Within r2SCAN meta-GGA, orthorhombic NiRhSn2 [Pmc21] is found to have a number of electrons in occupied 3d states per Ni atom of 8.9, an EF-referenced center of mass of the occupied Ni 3d partial DOS of -1.92 eV, a number of electrons in occupied 4d states per Rh atom of 8.5, an EF-referenced center of mass of the occupied Rh 4d partial DOS of -2.51 eV, a number of electrons in occupied 5s states per Sn atom of 1.4 and an EF-referenced center of mass of the occupied Sn 5s partial DOS of -7.61 eV. monoclinic C15H15ClO6 [P21] was studied in r2SCAN+rVV10, where its average C Bader charge equals 0.42 e, its average H Bader charge equals 0.07 e, its average O Bader charge equals -1.18 e and its average Cl Bader charge equals -0.26 e.